First-principles data

| formula | symmetry | system | theory | remark | electron effective mass m* [m₀] | experiment |
|---|---|---|---|---|---|---|
| cubic Rb2TaNbO6 | Fm-3m | fixed K2TaNbO6 cell | SCAN | - | 0.42 | - |
| PbSe | - | 2D slab, biaxial in-plane strain ε = -1.2% | DFT-PBE | - | 0.12 | - |
| rhombohedral NaY2FeO6 | R-3 | - | DFT-r2SCAN | - | 1.91 | - |
| LiAg3Cl4 | C2/m | -1.5% biaxial strain in the (001) plane | DFT-PBE | - | 0.31 | - |
| GaSe | - | 2D slab | DFT-PBE | - | 0.16 | - |
| hexagonal ScN | P63/mmc | [0001]–[1-100] shear strain: +1.12% | vdW-DF-cx | - | 0.34 | - |
| trigonal GeIn3SbS7 | P3m1 | - | optB86b-vdW | doubtful: the gap is so narrow that the bands may be inverted | 0.47 | - |
| rhombohedral GaP | R-3m | -0.8% isotropic strain within the (10-10) plane | mBJ | doubtful | 0.34 | GaP (F-43m): electron mass 0.25 m_e (n-type, cyclotron mass, B along [100], pulsed-field cyclotron resonance) |
| cubic Sr2ZrPbO6 | Fm-3m | - | DFT-PBE | - | 0.38 | - |
| tetragonal MgSn3O4 | P4mm | fixed CdSn3O4 cell | r2SCAN+D3(BJ) | - | 0.44 | - |
| monoclinic Cs2Pb2Cl3Br3 | Cm | +0.8% isotropic strain within the (100) plane | DFT-PBEsol | - | 0.26 | - |
| rhombohedral Ga5P2As2Sb | R3m | - | DFT-r2SCAN | doubtful: the gap is so narrow that the bands may be inverted | 0.12 | - |
| tetragonal KLiH2S2 | P-4m2 | at p = 16 GPa | DFT-PBEsol | - | 0.26 | - |
| Al2BN3 | P63mc | at 8 GPa | DFT-r2SCAN | - | 0.49 | - |
| monoclinic PbCd4S5 | C2/m | - | DFT (LDA) | - | 0.27 | - |
| hexagonal diamond Si | - | - | DFT-PBEsol | - | 0.27 | Si (phase not stated): electron mass 0.19 m_e (lowest value of the anisotropic mass) |